First-principles data

Task: estimate the transition-state theory on ωB97M-V//r2SCAN+rVV10 result for the reaction Ru(tmm)(CO)3 → Ru(tmm)(CO)2* + CO (Ru(tmm)(CO)3 = tricarbonyl(trimethylenemethane)ruthenium) at a full inhibitor layer of HCOOH (bound by HCOOH + OH* → CHO2* + H2O; 1.4 per nm²) on methylated amorphous SiO2 (a model of SiOCH), with 2.8 Si-CH3 and 1.4 OH per nm² (1.45 nm² cell, gas at 10 Pa) (remark: not checked against measurements; an unconfirmed saddle; one patch of a glass that a learned potential made; the slab may have a lower form; with estimated vibrations).
Answer: log₁₀ of the net reaction rate per surface site (s⁻¹) at 150 °C, side reactions ignored -14.0, log₁₀ of the net reaction rate per surface site (s⁻¹) at 250 °C, side reactions ignored -11.4 and log₁₀ of the net reaction rate per surface site (s⁻¹) at 350 °C, side reactions ignored -9.7

Task: estimate the DFT-PBEsol result for O_As in cubic BAs (defect charge +1, O relaxes away from the ideal site) (remark: from a small supercell, whose images affect the defect strongly).
Answer: O self-force constant along the softest principal axis 5.2 eV/Å², on-site IFC of O (intermediate axis) 9.7 eV/Å² and on-site IFC of O (stiffest axis) 27.6 eV/Å²

Q: What does DFT (r2SCAN) give for a vacancy of C next to a vacancy of C in 4H-SiC [P63mc] (on the quasi-cubic site of C and the quasi-cubic site of C, net spin 1 μB at charge +1 and 0 μB at charge 0) (remark: this method missed its lab check)?
A: The trap level E_t − E_v (+/0) is 1.31 eV and the trap depth E_c − E_t (+/0) is 1.30 eV.

Task: estimate the RPBE//rev-vdW-DF2 result for CH3NCH on the mixed aluminum/cobalt-terminated CoAl (110) surface (remark: the same calculation in rev-vdW-DF2 missed its lab check).
Answer: formation energy referenced to gas-phase CH4, NH3 and H2 2.43 eV

Task: estimate the rev-vdW-DF2 result for solid Ga(C13H35N3Si3)Cl (C13H35N3Si3 has SMILES C[Si](C)(C)[N-]CCN(CC[N-][Si](C)(C)C)[Si](C)(C)C) (molecular crystal, space group P21/c, 4 formula units per primitive cell, hypothetical packing copied from the Al analogue).
Answer: calculated density 1.285 g/cm^3 and lattice repeat distance along the unique axis 10.148 Å

Task: estimate the r2SCAN+rVV10 result for (Al, Mo) co-doped monoclinic ZrO2 (P21/c) with 12.5% Al and 6.25% Mo on the cation sites (fully relaxed, single Zr26Al4Mo2O64 SQS) (remark: the monoclinic phase is strongly distorted).
Answer: Bader charge of Al (average) 2.59 e, Bader charge of Zr (average) 2.68 e, Bader charge of Mo (average) 2.84 e and Bader charge of O (average) -1.34 e

Q: What does dielectric-dependent range-separated hybrid r2SCAN give for Na adatom on freestanding monolayer 1T-PtSe2 (remark: depends on the cell's size; such values missed their lab check)?
A: The trap level E_t − E_v (+/0) is 1.66 eV, the trap depth E_c − E_t (+/0) is 0.82 eV and the ε(+1/0) − E_vac is -4.79 eV.

Q: What does PBEsol + Boltzmann transport with a constant mean free path give for orthorhombic SrAg [Pnma] (relaxed using the r2SCAN functional, b the shortest axis and a the longest) (remark: the same calculation in r2SCAN missed its lab check)?
A: The ordinary low-field Hall coefficient R_H for B ∥ a at 295 K (negative for electrons) is 3.83 ×10⁻¹⁰ m³/C, the ordinary R_H (B ∥ b, B → 0, 295 K) is -2.33 ×10⁻¹⁰ m³/C, the 295 K low-field ordinary Hall coefficient (B along c, electrons negative, holes positive) is 0.688 ×10⁻¹⁰ m³/C and the direction-averaged initial slope dρ_H/dB of the ordinary Hall resistivity at 295 K (negative if electron-like) is 0.730 ×10⁻¹⁰ m³/C.

Task: estimate the PBE0-D3(BJ) result for the gas-phase reaction InH2(NEt2) → InH + HNEt2.
Answer: magnitude of the imaginary frequency at the transition state 1227 cm⁻¹, In-H distance of the breaking bond at the TS 1.770 Å, In-N distance of the breaking bond at the TS 2.231 Å and N-H distance of the forming bond at the TS 1.681 Å

Q: What does PBE0-D3(BJ) give for gaseous CuCl(C2H4)?
A: The Cu-Cl bond length (central atom to ligand) is 2.069 Å, the Cu-C bond length (central atom to ligand) is 2.012 Å, the IAO atomic charge at the Cu center is 0.73 e and the Bader charge of the central Cu atom is 0.59 e.

Task: estimate the RPBE result for Ti lattice-matched in-plane to an Pd(100) substrate (remark: the same calculation in r2SCAN+rVV10 missed its lab check on wetting; the program warned about an electronic state; the slab's magnetism may be an artefact).
Answer: ΔE_f (ML 1) per atom vs. unstrained bulk metal, negative for wetting -0.30 eV, energy cost per atom of growing monolayer 3 from strain-free bulk metal 0.12 eV, first-monolayer wetting energy per unit area relative to the bulk metal (negative = wetting) -0.61 J/m², per-atom atomization energy of the first adsorbed monolayer, to free atoms and the bare substrate 5.12 eV and energy per atom to bury the first monolayer beneath the top substrate layer -1.45 eV

Q: What does transition-state theory on rev-vdW-DF2//r2SCAN+rVV10 give for the reaction Hf(OtBu)4 → C16H35HfO4* + H* (by C-H scission; Hf(OtBu)4 = tetrakis(tert-butoxo)hafnium) at a full inhibitor layer of butanethiol (bound by BuSH → C4H9S* + ½ H2; 5.7 per nm²), less one molecule per cell, on bare Ru(0001) slab (1.57 nm² periodic slab, gas held at 10 Pa) (remark: not checked against measurements; assumes that the H is carried off; with estimated vibrations)?
A: The log₁₀ of the net reaction rate per surface site (s⁻¹) at 150 °C, side reactions ignored is -23.7, the log₁₀ of the net reaction rate per surface site (s⁻¹) at 250 °C, side reactions ignored is -20.3 and the log₁₀ of the net reaction rate per surface site (s⁻¹) at 350 °C, side reactions ignored is -17.9.